Simulation summary

Ge, substitutional Cu dopant, at the measured lattice, charge -2, spin 1/2, about Cs symmetry, nucleus: Ge with 4 Ge at 2.45 to 2.46 Å, 2.46 Å from the atom with the most spin, mean of 2 alike by r²SCAN on HSE06 geometries (remark: probably depends on the cell's size; sensitive to the k-mesh; the isotropic part lacks core polarization) -> ⁷³Ge isotropic HF parameter a -7.69 MHz, b(⁷³Ge) (hyperfine tensor with A∥ = a + 2b) -1.45 MHz